| crystal | case | method | remark | molecular adsorption energy (negative if bound) [eV] |
|---|---|---|---|---|
| amorphous HfO2 with 6.7 OH per nm² | tetrakis(dimethylamido)hafnium adsorbed on a full inhibitor layer of 1-hexyne (bound by BuCCH + OH* → C6H9* + H2O; 5.0 per nm²), 1.19 nm² cell | optB88-vdW//r²SCAN+rVV10 | not checked against measurements; one patch of a glass that a learned potential made | -1.07 |